Calculated properties

## TiN(111) surface with 1 ML of F at the lattice positions of the next N layer, reaction F* + MoCl5 → Cl* + MoFCl4, supercell area 0.93 nm², p_gas = 10 Pa
transition-state theory on optB88-vdW//r²SCAN+rVV10 results
remark: r2SCAN+rVV10 missed its lab check on sticking probabilities; an approximate top, which may be no true saddle; with estimated vibrations
Ea(from adsorbed state, 250 °C) in the Arrhenius rate law: 1.13 eV
log10 of the rate constant from the adsorbed state in s⁻¹ at 250 °C: 0.9
log10 of the reverse rate constant in s⁻¹ at 250 °C: 1.6
decadic logarithm of the reaction probability per incident molecule at 250 °C: -9.8

## a-HfO2 with a surface OH coverage of 6.7 per nm², reaction O-H* + HfCl4 → O-HfCl3* + HCl at a full inhibitor layer of butyltrihydroxysilane (bound by Si(nBu)(OH)3 + OH* → SiC4H11O3* + H2O; 4.2 per nm²), less one molecule per cell,, supercell area 1.19 nm², p_gas = 10 Pa
transition-state theory on rev-vdW-DF2//r²SCAN+rVV10 results
remark: not checked against measurements; from a constrained structure, not a true saddle; one patch of a glass that a learned potential made; the reference layer relaxed to a lower form; with estimated vibrations
Ea(from adsorbed state, 250 °C) in the Arrhenius rate law: 1.30 eV
log10 of the rate constant from the adsorbed state in s⁻¹ at 250 °C: -0.3
decadic logarithm of the reaction probability per incident molecule at 250 °C: -4.4

## amorphous SiO2 with 4.1 OH/nm² after O-H* + Ru(cymene)(chd) → O-Ru(cymene)(chd·H)*, reaction Ru(cymene)(chd·H)* + H2 → RuH(cymene)* + chd·H2, supercell area 1.45 nm², p_gas = 10 Pa
transition-state theory on r²SCAN+rVV10 results
remark: not checked against measurements; a higher saddle may lie on the way; a lower path may exist; a structure isn't fully relaxed; one patch of a glass that a learned potential made; the precursor's own reaction is doubtful; the slab has a lower form; with estimated vibrations
log10 of the site-normalized net reaction rate in s⁻¹ at 150 °C, with competing channels neglected: -12.1
log10 of the site-normalized net reaction rate in s⁻¹ at 250 °C, with competing channels neglected: -9.2
log10 of the site-normalized net reaction rate in s⁻¹ at 350 °C, with competing channels neglected: -7.3
log10 of the site-normalized net reaction rate in s⁻¹ at 450 °C, with competing channels neglected: -5.9

## clean W(110) surface, reaction Mo(CO)6 → Mo(CO)5* + CO* at a full inhibitor layer of trimethoxy(phenyl)silane (bound by SiPh(OMe)3 → SiC9H13O3* + ½ H2; 1.3 per nm²), less one molecule per cell,, supercell area 1.48 nm², p_gas = 10 Pa
transition-state theory on optB88-vdW//r²SCAN+rVV10 results
remark: not checked against measurements; an upper limit; with estimated vibrations
decadic logarithm of the reaction probability per incident molecule at 250 °C: 0.0

## bare Ru(0001), reaction C3H7ClSi* → C3H7* + ClSi* at a full inhibitor layer of trichloro(propyl)silane (bound by Si(nPr)Cl3 → SiC3H7Cl* + 2 Cl*; 1.3 per nm²), 1.57 nm² cell
transition-state theory on rev-vdW-DF2//r²SCAN+rVV10 results
remark: r2SCAN+rVV10 missed its lab check on layers' densities and losses; a higher saddle may lie on the way; an unconfirmed saddle; the product can fall back, so it assumes a further step that takes 1 s; the products may lie far above their lowest places; with estimated vibrations
log10 of the site-normalized net reaction rate in s⁻¹ at 150 °C, with competing channels neglected: -3.2
log10 of the site-normalized net reaction rate in s⁻¹ at 250 °C, with competing channels neglected: -2.6
log10 of the site-normalized net reaction rate in s⁻¹ at 350 °C, with competing channels neglected: -2.2
log10 of the site-normalized net reaction rate in s⁻¹ at 450 °C, with competing channels neglected: -1.9

## bare Cu(111), reaction [CH3S]* + Ru(tmm)(CO)3 → [CH3S]Ru(tmm)(CO)2* + CO (Ru(tmm)(CO)3 = tricarbonyl(trimethylenemethane)ruthenium) at a full inhibitor layer of methanethiol (bound by MeSH → CH3S* + ½ H2; 6.1 per nm²), 1.48 nm² cell, gas at 10 Pa
transition-state theory on optB88-vdW//r²SCAN+rVV10 results
remark: not checked against measurements; an unconfirmed saddle; with estimated vibrations
log10 of the site-normalized net reaction rate in s⁻¹ at 150 °C, with competing channels neglected: -16.7
log10 of the site-normalized net reaction rate in s⁻¹ at 250 °C, with competing channels neglected: -13.7
log10 of the site-normalized net reaction rate in s⁻¹ at 350 °C, with competing channels neglected: -11.7